Formula	Space group	System	Method	Calculated band gap [eV]	measured
MnK2Cl4Br2	I4/mmm, No. 139	-1.2% biaxial strain in the (001) plane	r2SCAN	0.8	-
TiCrNaS4	Cm, No. 8	at 5 GPa	HSE06	1.0	-
SnGeSeTe	R3m, No. 160	-3% biaxial strain in the (0001) plane	BEEF-vdW	0.2	-
InCo2Mn	Fm-3m, No. 225	-	HSE06	0.0	-
2H-chromium disulfide	-	-	LDA	0.4	-
CdAsP	I212121	-	B1WC	1.3	-
ThCdLi2Te4	P2/m, No. 10	-	HSE06	1.3	-
SiC	P-6m2	at 2 GPa	r2SCAN0	3.2	SiC (2H) at ambient pressure: band gap 3.33 eV (low temperature)